Computed values

With PET-MAD-S 1.6 (machine-learned potential), we obtain for chalcopyrite BeSiN2 (space group I-42d, No. 122) a mean lattice thermal conductivity at 300 K of 159.8 W/(m K), a lattice thermal conductivity across the c axis at 300 K of 152.2 W/(m K), a lattice thermal conductivity along the c axis at 300 K of 174.9 W/(m K) and a mean lattice thermal conductivity at 300 K with a single isotope of each element of 166.6 W/(m K).